Simulation summary

At the hybrid DFT (HSE06) level, sulfur substituting for arsenic (site 4 of 8) in monoclinic In₃Ga₂Al₃As₈ in Cm (1 in 24) shows a calculated widest gap in the density of states around E_F of 0.383 eV and a calculated energy separation between the highest filled and lowest empty states of 0.000 eV. At the hybrid DFT (HSE06) level, neutral antisite tin on the lead sublattice (site 1 of 4) in monoclinic Pb₄Cd₃SnSe₈ in Pm (32-atom cell) shows a calculated widest gap in the density of states around E_F of 0.731 eV and a calculated energy separation between the highest filled and lowest empty states of 0.731 eV. At the hybrid DFT (HSE06) level, titanium substituting for tantalum in M'-gadolinium orthotantalate (12.5% Ti) shows a calculated widest gap in the density of states around E_F of 4.584 eV, a calculated energy separation between the highest filled and lowest empty states of 0.364 eV, a total magnetization of the cell of 55 Bohr magnetons and a largest on-site spin moment of 6.936 Bohr magnetons. At the DFT-PBEsol level, sulfur substituting for oxygen (site 1 of 2) in rhombohedral Ba₃MoO₆ in R3̄ (1 in 24) shows a calculated widest gap in the density of states around E_F of 2.062 eV and a calculated energy separation between the highest filled and lowest empty states of 2.062 eV. At the HSE06+D3(BJ) level, bismuth substituting for tin (site 1 of 3) in trigonal HfSn₃S₃Se₅ in P3m1 (1 in 9) (remark: doubtful) shows a calculated widest gap in the density of states around E_F of 0.762 eV. At the hybrid DFT (HSE06) level, tetragonal K₂MgCl₂I₂ in I4/mmm shows a calculated widest gap in the density of states around E_F of 4.697 eV and a calculated energy separation between the highest filled and lowest empty states of 4.697 eV. According to hybrid DFT (HSE06), rhombohedral Al₆As₅Sb in R3 has a calculated widest gap in the density of states around E_F of 2.107 eV and a calculated energy separation between the highest filled and lowest empty states of 2.107 eV. At the DFT-PBEsol level, Bi2Ge3O9 in P63/m shows a calculated widest gap in the density of states around E_F of 3.017 eV and a calculated energy separation between the highest filled and lowest empty states of 3.017 eV. At the HSE12s level, tetragonal Ra₂YOsO₆ in I4/mmm (remark: not the ground state; doubtful: a hybrid seldom loses a moment, so this one has probably kept a false state from its start) shows a calculated widest gap in the density of states around E_F of 2.117 eV, a calculated energy separation between the highest filled and lowest empty states of 2.117 eV and a largest on-site spin moment of 0.000 Bohr magnetons. At the r2SCAN0 level, Ga substituting for Sn in RbSnBi in P63mc (1 in 8) shows a calculated widest gap in the density of states around E_F of 0.307 eV, a calculated energy separation between the highest filled and lowest empty states of 0.307 eV, a total magnetization of the cell of 1 Bohr magnetons and a largest on-site spin moment of 0.172 Bohr magnetons. At the DD-r2SCANH level, scandium substituting for calcium (site 1 of 2) in two-layer pseudowollastonite (monocalcium silicate) (1 in 6) shows a calculated widest gap in the density of states around E_F of 5.624 eV, a calculated energy separation between the highest filled and lowest empty states of 2.978 eV, a total magnetization of the cell of 1 Bohr magnetons and a largest on-site spin moment of 0.642 Bohr magnetons. At the GW (G0W0 from r2SCAN) level, cobalt substituting for gallium (4-fold site) in orthorhombic Ca₂Ga₂O₅ in Ima2 (25% Co) shows a calculated widest gap in the density of states around E_F of 3.159 eV and a calculated energy separation between the highest filled and lowest empty states of 3.159 eV. According to TASK, titanite-type CaGe₂O₅ in C2/c has a calculated widest gap in the density of states around E_F of 4.434 eV and a calculated energy separation between the highest filled and lowest empty states of 4.434 eV. When undoped ZnTe (F-43m) is measured, the band gap is 2.26 eV (bulk). At the DD-PBE0 level, Nb substituting for Zn in ZnTe in P6422 (1 in 12) shows a calculated widest gap in the density of states around E_F of 0.661 eV, a calculated energy separation between the highest filled and lowest empty states of 0.661 eV, a total magnetization of the cell of 3 Bohr magnetons and a largest on-site spin moment of 2.035 Bohr magnetons. According to HSE06@PBE, Hf2GeSiO8 in C2 has a calculated widest gap in the density of states around E_F of 6.574 eV and a calculated energy separation between the highest filled and lowest empty states of 6.574 eV. As measured, PdS (P42/m) has a band gap of 1.6 eV. According to SCAN0, vysotskite (palladium monosulfide) has a calculated widest gap in the density of states around E_F of 1.719 eV and a calculated energy separation between the highest filled and lowest empty states of 1.719 eV.